* Zn4SeS3 (P-43m), Nb on Zn's site, an ordered alloy: HSE06 free-to-bound emission linewidth at room temperature (electron capture in charge state +2) 0.34 eV
* amorphous In-Ga-Zn oxide (In:Ga:Zn = 5:1:6), Zn atom (bonded to 4 O at 1.91 to 2.13 Å), defect-free, quenched sample 6: LAK on r2SCAN geometries (remark: such values missed their lab check; a learned potential made the glass) C_Q(⁶⁷Zn) 37.4 MHz
* amorphous In-Ga-Zn oxide (In:Ga:Zn = 3:2:1), O atom (bonded to 1 In and 2 Ga; 3.09 Å from the defect) at an O vacancy holding one H (charge +1; as H on metal; the missing O was bonded to 2 In, 1 Ga and 1 Zn; nearest metals Ga at 1.9 Å, Zn at 2.1 Å, In at 2.3 Å, In at 2.7 Å and In at 3.2 Å): r2SCAN (remark: not checked against measurements; a learned potential made the glass; without the cell's charged background, about 0.2 eV higher per unit of positive charge; with the core hole its sign may differ) initial-state contribution to the O 1s binding energy shift from the average over O atoms in the defect-free film 0.20 eV, initial-state chemical shift of the O 1s XPS binding energy from the same atom's defect-free value 0.11 eV
* single Ag adatom at an A step (with a square microfacet) of Ru(0001): transition-state theory on RPBE with PBEsol's prefactor (remark: the same calculation in r2SCAN+rVV10 missed its lab check on barriers) rate constant k(25 °C) per path for descent of the step by hopping 2.5e+07 s⁻¹, rate constant k(100 °C) per path for descent of the step by hopping 2.2e+08 s⁻¹, rate constant k(250 °C) per path for descent of the step by hopping 2.6e+09 s⁻¹, rate constant k(400 °C) per path for descent of the step by hopping 1e+10 s⁻¹